Simulation summary

Crystal; Symmetry; Case; Theory; Theoretical Eg (direct) [eV]
SrZnSi; P63/mmc; (11-20) surface, 8.5 Å film; HSE; 0.838
AlNbO4; C2/c; (110) surface, 8.6 Å film; LDA; 2.296
CaAl2Si2-type BaMg₂As₂(11-20) surface; -; d_slab = 8.9 Å; HSE12s+SOC; 1.838
GaAlSb2; I-42d; (110) surface, 8.7 Å film; HSE; 1.734